DFT results

MgCdHg3ZnTe6 (P1) (+2.4% strain applied along the [010] axis) was studied in LDA, where its V/N equals 32.4 Å3/atom. Within vdW-DF, CaVAsO6 (Cm) is found to have a V/N of 15.0 Å3/atom.